Computed values

Formula  Space group  Case  Theory  Remark  Result
β-Ga2O3  C2/m  (N(O)–H(i)) defect complex, O site with Ga coordination number 3 and average bond distance 1.87 Å, supercell moment 0 μB for charge +2, 1 μB for charge +1, metastable atomic arrangement for charge +1  r2SCAN  one charge is never the lowest (negative U); the pair isn't bound at some charges; from an extrapolated curve; such barriers missed their lab check, and real ones can be far lower  electron capture barrier E_b (classical, CCD, initial charge state q = +2) 0.08 eV
zinc-blende ZnSe  F-43m  Cu(Zn), net magnetization 1 μB (q = 0), 0 μB (q = -1)  r2SCAN  such barriers missed their lab check, and real ones can be far lower  electron capture barrier E_b (classical, CCD, initial charge state q = 0) 2.01 eV; Marcus barrier for valence-band hole capture by the -1 charge state 0.23 eV
InGaZnO4  P2/m  Hf on In's site next to a vacancy of Ga, with its cations ordered, on the In site with 6 O neighbours at a mean 2.19 Å, net spin 0 μB at charge +2 and 1 μB at charge +1, in a metastable form at charge +2 and +1  HSE06  the same atoms are lower as another defect; the spin is unsure; may be a broken-symmetry spin state; the carrier changes its orbital on the way; from an extrapolated curve; such barriers missed their lab check, and real ones can be far lower  classical hole capture barrier at charge +1 from the configuration coordinate diagram 0.02 eV
4H-SiC  P63mc  (P(C)–C(i)) defect complex, C site with quasi-cubic stacking, spin magnetic moments of 1 μB in the +2 charge state and 0 μB in the +1 charge state, with the +1 state in a metastable atomic configuration  DD-r2SCAN  the pair isn't bound at some charges; such barriers missed their lab check, and real ones can be far lower  classical hole capture barrier at charge +1 from the configuration coordinate diagram 0.23 eV; Marcus barrier for valence-band hole capture by the +1 charge state 0.33 eV
bixbyite In2O3  -  Mn(In), In site with O coordination number 6 and average bond distance 2.18 Å, supercell moment 3 μB for charge +1, 4 μB for charge 0, metastable atomic arrangement for charge 0  HISS  the carrier changes its orbital on the way; the host also self-traps holes; such barriers missed their lab check, and real ones can be far lower  classical hole capture barrier at charge 0 from the configuration coordinate diagram 0.11 eV; Marcus barrier for valence-band hole capture by the 0 charge state 0.05 eV
ordered Hf0.5Zr0.5O2  Pc  (Ga(Hf)–Va(O)) defect complex, O site, 2 Hf + 1 Zr neighbours at a mean 2.11 Å, net moment 1 μB at charge 0 and 0 μB at charge -1  HSE06  one charge is never the lowest (negative U); one vibration describes it poorly; the host also self-traps holes; such barriers missed their lab check, and real ones can be far lower  classical hole capture barrier at charge -1 from the configuration coordinate diagram 0.81 eV; Marcus barrier for valence-band hole capture by the -1 charge state 0.43 eV
tetragonal SrTiO3  -  Mn(Ti), net magnetization 4 μB (q = -1), 5 μB (q = -2)  HSE06  depends on the cell's size; may include a distortion of the host itself; such barriers missed their lab check, and real ones can be far lower  electron capture barrier E_b (classical, CCD, initial charge state q = -1) 0.10 eV
monoclinic ZrO2  P21/c  La(Zr), net magnetization 1 μB (q = 0), 0 μB (q = -1)  HSE06  the same atoms are lower as another defect; such barriers missed their lab check, and real ones can be far lower  electron capture barrier E_b (classical, CCD, initial charge state q = 0) 1.10 eV
diamond cubic Si  Fd-3m  interstitial F next to interstitial O, net spin 1 μB at charge 0 and 0 μB at charge -1, in a metastable form at charge 0  r2SCAN  one charge is never the lowest (negative U); from an extrapolated curve; such barriers missed their lab check, and real ones can be far lower  classical hole capture barrier at charge -1 from the configuration coordinate diagram 0.02 eV
monoclinic HfO2  P21/c  N on O's site next to N on O's site, on the O site with 3 Hf neighbours at a mean 2.08 Å and the O site with 3 Hf neighbours at a mean 2.08 Å, net spin 2 μB at charge +2 and 1 μB at charge +1  HSE06  the spin is unsure; such barriers missed their lab check, and real ones can be far lower  electron capture barrier E_b (classical, CCD, initial charge state q = +2) 0.95 eV; activation barrier for capture of an electron at charge +2, Marcus model 0.74 eV
alpha-Al2O3  R-3c  (N(O)–Va(O)) defect complex, total spin moment of 0 μB in the +3 charge state and 1 μB in the +2 charge state, with a metastable structure in the +3 charge state  HSE06  a lower electronic state was found; the carrier changes its orbital on the way; one vibration describes it poorly; such barriers missed their lab check, and real ones can be far lower  classical hole capture barrier at charge +2 from the configuration coordinate diagram 0.49 eV
cubic Y2O3  -  N(O), net magnetization 1 μB (q = +2), 0 μB (q = +1)  r2SCAN  one charge is never the lowest (negative U); the spin is unsure; such barriers missed their lab check, and real ones can be far lower  electron capture barrier E_b (classical, CCD, initial charge state q = +2) 1.34 eV; activation barrier for capture of an electron at charge +2, Marcus model 1.02 eV
wurtzite AlN  P63mc  (Ti(Al)–H(i)) defect complex, total spin moment of 1 μB in the +1 charge state and 0 μB in the 0 charge state, with a metastable structure in the 0 charge state  HISS  one charge is never the lowest (negative U); a lower electronic state was found; such barriers missed their lab check, and real ones can be far lower  electron capture barrier E_b (classical, CCD, initial charge state q = +1) 0.09 eV; activation barrier for capture of an electron at charge +1, Marcus model 0.07 eV
rutile SnO2  P42/mnm  vacancy of Sn, net spin 1 μB at charge -1 and 2 μB at charge -2, in a metastable form at charge -1  r2SCAN  may be a broken-symmetry spin state; one charge is never the lowest (negative U); such barriers missed their lab check, and real ones can be far lower  electron capture barrier E_b (classical, CCD, initial charge state q = -1) 0.10 eV; activation barrier for capture of an electron at charge -1, Marcus model 0.11 eV; Marcus barrier for valence-band hole capture by the -2 charge state 0.09 eV
wurtzite GaN  -  (Li(Ga)–Zn(Ga)) defect complex, net magnetization 2 μB (q = +1), 1 μB (q = 0)  DD-r2SCAN  the carrier changes its orbital on the way; from an extrapolated curve; such barriers missed their lab check, and real ones can be far lower  classical hole capture barrier at charge 0 from the configuration coordinate diagram 0.00 eV
rutile (TiO2)  -  Ru(Ti), total spin moment of 3 μB in the +1 charge state and 2 μB in the 0 charge state, with a metastable structure in the +1 charge state  HSE06  depends on the cell's size; from an extrapolated curve; such barriers missed their lab check, and real ones can be far lower  electron capture barrier E_b (classical, CCD, initial charge state q = +1) 0.30 eV